Calculated properties

Compound & Space group & Theory & Result \\
\hline
Li₂CeAs₂ & P3̄m1 & r²SCAN & lattice thermal conductivity in its best direction at 300 K by the Boltzmann equation in r2SCAN 13.87 W/(m K) \\
LaPtIn & P6̄2m & PBEsol & volume 23.2 Å³/atom \\